rock-salt LaP (Fm-3m)
functional: the RPA on formation and cohesion (on PBE's orbitals)
formation energy E_f at the RPA level: -1.69 eV per atom
experimental value: formation enthalpy = -72.2 kcal/mol (NaCl type)

CsP2ON3 (Imma)
functional: r2SCAN+rVV10
bulk modulus B_0: 102 GPa